First-principles data

Formula  Symmetry  Case  Functional  Remark  Result
4H-SiC  P63mc  Ga on Si's site next to interstitial F, 4H polytype, charge -1, spin 1/2, on the hexagonal site of Si, about C1 symmetry  DD-PBE0 on HSE06 geometries  this charge is never the stable one  net spin on all the C atoms 0.84 electrons; net spin on all the F atoms 0.06 electrons; net spin on all the Ga atoms 0.04 electrons; net spin on all the Si atoms 0.05 electrons
m-hafnia  -  Ti_{Hf}-C_{O} pair, q = +1, S = 1/2, 3-fold coordinated O site with a mean Hf–O distance of 2.08 Å, approximate C1 symmetry  r2SCAN on HSE06 geometries  this charge is never the stable one  net spin on all the C atoms 0.60 electrons; net spin on all the Hf atoms 0.05 electrons; net spin on all the O atoms 0.25 electrons; net spin on all the Ti atoms 0.10 electrons
diamond (carbon)  -  Fe_{C} center, spin-1/2 defect with charge -1 in a roughly C_3v configuration  PBEsol on HSE06 geometries  -  net spin on all the C atoms 0.48 electrons; net spin on all the Fe atoms 0.52 electrons
alpha-quartz SiO2  P3221  C on O's site next to interstitial Na, charge 0, spin 1/2, about C1 symmetry  PBEsol on HSE06 geometries  -  net spin on all the C atoms 0.77 electrons; net spin on all the Na atoms 0.00 electrons; net spin on all the O atoms 0.18 electrons; net spin on all the Si atoms 0.05 electrons
bixbyite indium(III) oxide  Ia-3, no. 206  Ga_{In}-C_{O} pair, q = +3, S = 1/2, 6-fold coordinated In site with a mean O–In distance of 2.19 Å, approximate C1 symmetry  r2SCAN on HSE06 geometries  probably depends on the cell's size  net spin on all the C atoms 0.02 electrons; net spin on all the Ga atoms 0.02 electrons; net spin on all the In atoms 0.42 electrons; net spin on all the O atoms 0.54 electrons
HfZrO4  Pc  C on O's site next to W on Hf's site, polar orthorhombic phase, Hf and Zr in alternate (001) planes, charge +1, spin 1/2, on the O site with 2 Hf and 1 Zr at a mean 2.11 Å, about C1 symmetry  DD-PBE0 on HSE06 geometries  this charge is never the stable one  net spin on all the C atoms 0.52 electrons; net spin on all the Hf atoms 0.00 electrons; net spin on all the O atoms 0.29 electrons; net spin on all the W atoms 0.19 electrons; net spin on all the Zr atoms 0.00 electrons